First-principles data

At the WC level, Cs2ClBr [Fm-3m] shows a heat of formation of -2.18 eV/atom.
According to HSE, CdMnSSe [P3m1] (FM state) has a calculated VBM–CBM gap of 1.42 eV.